First-principles data

compound & system & method & remark & Pd 3d5/2 binding energy (referenced to the Fermi level, calibrated to one measured line) [eV] & ΔE_B(Pd 3d5/2) relative to the substrate line [eV] \\
\hline
adsorbate-free Pd(111) & surface Pd atom (bonded to 9 Pd, and to O of the adsorbate; level with the adsorbate-free surface's top heavy atom) beside intact adsorbed acetylacetone (enol), at a coverage of 0.95/nm² & RPBE ΔSCF on r2SCAN+rVV10 geometries & its lab check passed, but had no case like this & 335.08 & -0.01 \\